Simulation summary

AgRhSe2 [R-3m]; r2SCAN; elastic constant C11 112 GPa; elastic constant C12 45.6 GPa; elastic constant C13 59.3 GPa; elastic constant C33 214 GPa; elastic constant C44 5.2 GPa; elastic constant C14 0.0 GPa
CuAg9 [Cmmm]; r2SCAN; free-carrier plasma frequency 8.73 eV; root mean square (RMS) electron velocity on the Fermi surface 13.7 ×10⁵ m/s; resistivity–mean free path product (ρλ) 9.09 ×10⁻¹⁶ Ω m²; plasma frequency along the direction where it is lowest 8.59 eV; Drude plasma energy (maximum over directions) 8.90 eV; ρλ along the most favorable axis 8.92 ×10⁻¹⁶ Ω m²
UZr2F12 [C2/m]; r2SCAN+U; calculated smallest direct gap 1.99 eV; calculated E_g (with SOC) 1.76 eV
LaRh2Ga [Pmmn]; r2SCAN; shear modulus of elasticity 28.3 GPa; Young's modulus 77.4 GPa; Poisson coefficient 0.37; density 8.86 g/cc; hydrostatic bulk modulus 97.3 GPa; A_U 0.83
V4CoRu5 [P4/mmm]; r2SCAN; average V Bader charge 1.14 e; average Co Bader charge 0.20 e; average Ru Bader charge -0.95 e
SrNi4P2 [Cmmm]; r2SCAN; minimum Ni–P interatomic distance 2.17 Å; minimum Sr–P interatomic distance 3.24 Å
BaYAgTe3 [P2_1/m]; r2SCAN+rVV10; ⟨V_Bader⟩(Ag) 21.4 Å³; ⟨V_Bader⟩(Ba) 28.6 Å³; ⟨V_Bader⟩(Y) 16.4 Å³; ⟨V_Bader⟩(Te) 44.3 Å³
Ti2MnIr2AuGa2 [Pmm2]; r2SCAN; largest on-site spin moment (sphere-integrated) 3.15 Bohr magnetons
TlRuCl6 [C2/c]; r2SCAN+rVV10; ΔE_f -0.88 eV per atom
Cd3ZnTe4 [P-43m]; r2SCAN+rVV10; incompressibility 45 GPa
Mg2Pd3In3 [P6_3/mcm]; r2SCAN; electron occupation of the 4d subshell per palladium atom 9.5; occupied Pd 4d band center relative to the Fermi level -3.40 eV; electron occupation of the 5s subshell per indium atom 1.2; occupied In 5s band center relative to the Fermi level -5.73 eV; electron occupation of the 5p subshell per indium atom 2.3; occupied In 5p band center relative to the Fermi level -3.18 eV
La8Sn5S [I-4]; r2SCAN; V_zz(S) 2.93 ×10²¹ V/m²; S quadrupolar asymmetry parameter η_Q 0.00; S NQCC (absolute value) 4.92 MHz; highest ν_NQR(S) 2.46 MHz
BaPd4Si2 [P4_2/mnm]; r2SCAN; volume 17.8 A^3/atom
Y6PTe3S2 [C2/m]; r2SCAN+rVV10; volume 25.1 A^3/atom
K3CeF8 [Pm-3m]; r2SCAN; average K Bader charge 0.90 e; average Ce Bader charge 2.67 e; average F Bader charge -0.67 e
Sc6Cu5Ga [Cmmm]; r2SCAN; interband part of Im ε(ω) at a photon energy of 0.5 eV 76; interband part of Im ε(ω) at a photon energy of 0.75 eV 30; interband part of Im ε(ω) at a photon energy of 1 eV 13; interband part of Im ε(ω) at a photon energy of 1.25 eV 10; interband part of Im ε(ω) at a photon energy of 1.5 eV 9.8; interband part of Im ε(ω) at a photon energy of 2 eV 9.1